Q: What does r2SCAN+rVV10 give for VCrCl4I2 [C2/m, no. 12] (remark: not the ground state)?
A: The E_f is -1.4 eV per atom.

Q: What does DFT-PBEsol give for LaCoGe [P4/nmm, no. 129] (FM ordering)?
A: The E_f is -0.6 eV per atom.

Q: What does SCAN+rVV10 give for Ag2As2S7 [C2/m, no. 12] (remark: doubtful: it includes the strain energy of another functional's geometry)?
A: The E_f is 0.2 eV per atom.

Task: estimate the PET-OMAD-S (machine-learned potential) result for Ta5Ge2C3 [R-3m, no. 166].
Answer: E_f -0.6 eV per atom

Q: What does DFT-PBEsol give for Y2MnAl4Ge2 [I4/mmm, no. 139]?
A: The E_f is -0.5 eV per atom.

Task: estimate the DFT-PBEsol result for FeCo4Pd [P3m1, no. 156].
Answer: E_f 0.1 eV per atom

Task: estimate the HSE06+D3(BJ) result for Nb2CSe2 [R-3m, no. 166] (initial space group C2/m).
Answer: E_f -0.9 eV per atom

Task: estimate the LAK result for Hf4Pd2AgAu5 [I4mm, no. 107] (I4mm-ordered, unlike-pair fraction 10%) (remark: doubtful: it includes the strain energy of another functional's geometry).
Answer: E_f -0.5 eV per atom

Q: What does DFT-HSE06 give for Ta4ReWTiMn [Pmm2, no. 25]?
A: The E_f is 0.0 eV per atom.

Task: estimate the DFT-r2SCAN result for Ga2Al4AsBi5 [P3m1].
Answer: E_f -0.1 eV per atom

Task: estimate the BEEF-vdW result for La4PTe2Se [P2/m] (remark: doubtful: it includes the strain energy of another functional's geometry).
Answer: E_f -1.7 eV per atom

Q: What does PET-MAD-S 1.6 (machine-learned potential) give for Cd4AgAl3 [P4/mmm, no. 123]?
A: The E_f is 0.1 eV per atom.

Q: What does PET-OMat-S (machine-learned potential) give for TiFe5B2 [Immm, no. 71]?
A: The E_f is -0.3 eV per atom.

Q: What does PET-OMat-S (machine-learned potential) give for V5Mo4 [P-3m1, no. 164]?
A: The E_f is -0.1 eV per atom.

Q: What does WC give for ScHfTi2N4 [P2/m, no. 10] (remark: doubtful: it includes the strain energy of another functional's geometry)?
A: The E_f is -2.2 eV per atom.

Task: estimate the PET-OMat-S (machine-learned potential) result for FeRu5Si4 [P4/mmm, no. 123] (remark: not the ground state).
Answer: E_f -0.5 eV per atom